DFT results

| Compound | Space group | System | Functional | Remark | Result |
|---|---|---|---|---|---|
| Ba2PdIn3 | Cm, no. 8 | - | isotropic Eliashberg theory in r²SCAN | - | T_c (isotropic Migdal–Eliashberg) 0.0 K |
| SrPd2Zn3 | P6/mmm | - | isotropic Eliashberg theory in r²SCAN | - | T_c (isotropic Migdal–Eliashberg) 0.2 K |
| Nb4AlC2 | Cmcm, no. 63 | - | isotropic Eliashberg theory in r²SCAN | - | T_c (isotropic Migdal–Eliashberg) 1.0 K |
| Th3Hg2C | Pmmn, no. 59 | - | isotropic Eliashberg theory in PBEsol | - | T_c (isotropic Migdal–Eliashberg) 0.6 K |
| Sc8Se3S4 | C2/m, no. 12 | - | isotropic Eliashberg theory in r²SCAN | - | T_c (isotropic Migdal–Eliashberg) 0.4 K |
| Sc2ZrN3 | P-3m1, no. 164 | spin-orbit: if heavy | isotropic Eliashberg theory in r²SCAN | - | T_c (isotropic Migdal–Eliashberg) 0.6 K |
| Sc4BSe3 | R-3m, no. 166 | spin-orbit: if heavy | isotropic Eliashberg theory in r²SCAN | - | T_c (isotropic Migdal–Eliashberg) 0.0 K |
| Ti2GeN | P63/mmc | - | isotropic Eliashberg theory in r²SCAN | - | T_c (isotropic Migdal–Eliashberg) 1.3 K |
| YPd2Al3 | P6/mmm, no. 191 | - | isotropic Eliashberg theory in r²SCAN | - | T_c (isotropic Migdal–Eliashberg) 0.4 K |
| Rh5Pt2 | C2/m, no. 12 | spin-orbit: if heavy | Eliashberg theory (on r²SCAN's linear response, with PBEsol's spin-orbit correction) | - | T_c (isotropic Migdal–Eliashberg) 0.7 K; r2SCAN superconducting critical temperature from the anisotropic Eliashberg equations with any spin–orbit coupling (SOC) correction applied 0.8 K; λ_ep 0.44; Allen-Dynes logarithmic average frequency ω_ln (r2SCAN, any SOC correction included) 18.3 meV; linear specific heat coefficient γ_el (r2SCAN, incl. any SOC correction) 32.73 mJ/(mol K²); defect-free London length λ_L calculated with r2SCAN, including the spin-orbit correction if any 35 nm |
| Hf2TcAl | Fm-3m | - | isotropic Eliashberg theory in r²SCAN | - | T_c (isotropic Migdal–Eliashberg) 0.0 K |
| TiTcB2 | Pnma, no. 62 | - | isotropic Eliashberg theory in r²SCAN | - | T_c (isotropic Migdal–Eliashberg) 1.8 K |
| Y2Ir3Si | R-3m, no. 166 | - | isotropic Eliashberg theory in r²SCAN | - | T_c (isotropic Migdal–Eliashberg) 2.5 K |
| hafnium silicon selenide | P4/nmm, no. 129 | - | isotropic Eliashberg theory in PBEsol | relaxed again to a c axis 11% shorter than its try's | T_c (isotropic Migdal–Eliashberg) 0.0 K |